Calculated properties

At the TASK level, an O vacancy near the interface of amorphous La2O3 on amorphous SiO2 (4.0 Å into the amorphous La2O3 from interface 2, at a site bonded to 4 La) (remark: one site in one model; a metastable level in HSE06; the defect moves or rebonds away from this site; not converged with the cell's size; a lower structure may be missing; the same calculation in HSE06 missed its lab check) shows a +2/+1 trap level above the valence band edge of amorphous La2O3 of 3.70 eV.

According to TASK, oxygen vacancy near the a-La2O3/a-HfO2 interface (interface 2, depth 1.5 Å into a-La2O3, CN(Hf) = 1, CN(La) = 2) (remark: one site in one model; the glass itself may hold the carrier; the same calculation in HSE06 missed its lab check) has a +1/0 trap level above the valence band edge of amorphous La2O3 of 3.91 eV.